HSE06 predicts that AuS2Sc (space group R-3m) has a calculated smallest direct band-gap energy E_g,dir of 3.11 eV and a bandgap calculated with spin–orbit coupling (SOC) of 2.01 eV.
r²SCAN+rVV10 gives CsLuTe4Zn2 (space group P-3m1) a bulk modulus B of 39 GPa.
r²SCAN predicts that Ni2SiTe (space group R3m) (remark: the magnetic order is undecided) has a magnetic moment per atom of 0.02 μB per atom.
HSE06 predicts that Rb2BeO2 (space group P21/c) has a calculated smallest direct band-gap energy E_g,dir of 4.04 eV and a bandgap calculated with spin–orbit coupling (SOC) of 4.00 eV.
r²SCAN gives Heusler Ru2TiSn (space group Fm-3m) a V/N of 15.3 Å³ per atom.
r²SCAN predicts that ordered HfTaCuGeSi2Se0.5S0.5 (space group P4/nmm) has a V/N of 15.8 Å³ per atom.
PBEsol predicts that a neutral vacant N site (Va_N) in KN3Zr2 (space group I4/mmm) (N-rich conditions) has an energy of formation of 3.19 eV.
RPBE predicts that the (001) surface of Ca2Y4NiGaGe4 (space group P21/m) has a DFT-RPBE adsorption energy E_ads of N of -1.22 eV.